DFT results

HSE gives BeSiSb2 (I-42d, #122) a me* of 0.30 m₀.
AM05 gives MgCd5Se2Te4 (P3m1, #156) a me* of 0.08 m₀.
revTPSS gives LiGePSe (R3m, #160) (remark: doubtful: the gap is so narrow that the bands may be inverted) a me* of 0.09 m₀.
MS0 gives ScGaAlN3 (P-3m1, #164) a me* of 0.41 m₀.
r²SCAN gives Cs3SO4H (P-43m, #215) a me* of 0.54 m₀.
r²SCAN gives NaLuSb2O6 (R3, #146) a me* of 0.48 m₀.
mBJ predicts that GaAl2PSb2 (P3m1, #156) has a me* of 0.18 m₀.
PBEsol+U predicts that Ca3Zn3BiSb2H3 (R3, #146) has a me* of 0.23 m₀.
r²SCAN+D3(BJ) gives Te2As2S (R-3m, #166) a me* of 0.11 m₀.
r²SCAN predicts that Y3CuO6 (P-1) has a me* of 2.02 m₀.
AM05 gives LuScO3 (P2_1/m, #11) a me* of 1.30 m₀.
r²SCAN gives Sr4Zr3PbO12 (Im-3m, #229) a me* of 0.37 m₀.
r²SCAN gives LiHfNO (P-6m2, #187) a me* of 0.56 m₀.
r²SCAN predicts that Mg2Si2PSb3 (C2, #5) has a me* of 0.30 m₀.
r²SCAN predicts that RbCd4P2As (R-3m, #166) (remark: doubtful: the gap is so narrow that the bands may be inverted) has a me* of 0.04 m₀.
WC predicts that Mg2SeTe (P4/mmm, #123) has a me* of 0.24 m₀.